Simulation summary

| Formula | Space group | Theory | Energy of mixing from BeZn2SeTe2 and MgZn2SeTe2 in the Imm2 structure [meV/atom] |
|---|---|---|---|
| Zn4BeMgSe2Te4 | Cm | HSE06 | 3.378 |